Q: What does DFT-r2SCAN give for an O atom (bonded to 2 In and 1 Ga at 1.81 to 2.15 Å) in amorphous InGaZnO₄ cooled from the melt at 3 K/ps (quenched structure 2, no defects) (remark: such values missed their lab check; a learned potential made the glass)?
A: The quadrupole coupling C_Q of ¹⁷O is 5.82 MHz and the field-gradient asymmetry η is 0.18.